At the HSE06 hybrid DFT level, triclinic Rb2Hg3Sn2S8 (#2) (remark: doubtful: it relaxed to a cell whose proportions differ from the given one's by over 8%) shows a formation energy of -0.61 eV atom⁻¹. According to r2SCAN+rVV10, monoclinic TaNi2Mo8 (#12) has a formation energy of 0.13 eV atom⁻¹. According to PET-OMAD-S (machine-learned potential), NaLi3H4Se4 (P2) has a formation energy of -0.62 eV atom⁻¹. At the r2SCAN+D3(BJ) level, trigonal PbZn5Te6 (#156) (remark: doubtful: it includes the strain energy of another functional's geometry) shows a formation energy of -0.46 eV atom⁻¹. According to vdW-DF, rhombohedral Pb3Ge3Si2 (#160) (remark: doubtful: it includes the strain energy of another functional's geometry) has a formation energy of 0.29 eV atom⁻¹. According to DFT (PBEsol), monoclinic NbWGaC (#6) has a formation energy of -0.33 eV atom⁻¹. According to revTPSS, CrMg6 (Fm-3m) (remark: not the ground state) has a formation energy of 0.30 eV atom⁻¹. At the HSE06 hybrid DFT level, orthorhombic IrPtSi2 (#26) shows a formation energy of -0.90 eV atom⁻¹.